With r2SCAN+rVV10, we obtain for a Pd-on-Ru substitution (next to 1 Hf and 7 Sc) in Sc₂HfRu₃ (P3̄m1) (site fraction 1/18) a DOS within ~0.4 eV of EF of 0.527 states/eV per atom.